Calculated properties

* gas-phase dissociative electron attachment e⁻ + SnMe2(OH) → SnMe(OH)⁻ + CH3: CCSD(T)//ωB97X-D3(BJ) (remark: not checked against measurements) thermochemical threshold energy at 0 K 0.60 eV
* quartz-type germanium oxide, Mo_i: DD-RSH-CAM (remark: a lower state may be missing; less sure for a partly filled d or f shell; the host's gap may be too wide; this method missed its lab check) transition level above valence band (+5/+4) 2.55 eV, transition level below conduction band (+5/+4) 6.12 eV, transition level above valence band (+4/+3) 4.25 eV, transition level below conduction band (+4/+3) 4.42 eV, transition level above valence band (+3/+1) 4.76 eV, transition level below conduction band (+3/+1) 3.91 eV
* gas-phase reaction HfCp(NMe2)3 + H2O → Hf(NMe2)3(OH) + CpH: PBE0-D3(BJ) (remark: not checked against measurements; the barrier from the reactants' complex may be much higher) activation enthalpy at 298 K (one step, from separated reactants) 59.2 kJ/mol, activation entropy at 298 K and 1 bar (one step, from separated reactants) -152 J/(mol K)
* B-doped layered hexagonal GaN (4.17% of cation sites, layers held flat), Ga46B2N48 SQS supercell, one configuration, coherent with wurtzite (0001) at -1% biaxial strain: DFT (LDA) (remark: not checked against measurements) energy relative to the wurtzite film 593.1 meV per formula unit